Within HSE06, the nitrogen-vacancy–hydrogen complex near the interface of Al₂O₃-capped GaN(0001) (1.5 Å inside GaN from interface 1, Al₂O₃/GaN on the (0001) Ga face) (remark: one site in one model; a metastable level; includes a wider rearrangement of the stack; its depth differs with its charge; this method missed its lab check) is found to have a transition level above valence band of GaN (+1/0) of 1.65 eV.

a Ga vacancy near the interface of SiO2 on the polar faces of GaN (0.6 Å into the GaN from interface 1, the Ga face, (0001), of GaN against SiO2, at a site bonded to 3 N + 1 O) was studied in TASK (remark: one site in one model; a metastable level in HSE06; includes a wider rearrangement of the stack; the carrier is trapped on other atoms nearby; not converged with the cell's size; the same calculation in HSE06 missed its lab check), where its transition level above valence band of GaN (+3/+2) equals 0.84 eV.

gallium vacancy in the vicinity of the interface between a pseudomorphic Al₀.₂₅Ga₀.₇₅N layer and GaN(0001) (1.6 Å into Al₀.₂₅Ga₀.₇₅N from interface 1, Ga-face (0001) GaN against Al₀.₂₅Ga₀.₇₅N, site bonded to 4 N) was studied in HISS (remark: one site in one model; a metastable level in HSE06; a broken-symmetry spin state; the same calculation in HSE06 missed its lab check), where its transition level above valence band of GaN (+1/0) equals 1.42 eV.

Within TASK, a Ga vacancy with added 2 H near the interface of Al2SiO5 on GaN(0001) (3.5 Å into the GaN from interface 1, the Ga face, (0001), of GaN against Al2SiO5) (remark: one site in one model; a metastable level in HSE06; the same calculation in HSE06 missed its lab check) is found to have a transition level above valence band of GaN (0/-1) of 0.78 eV.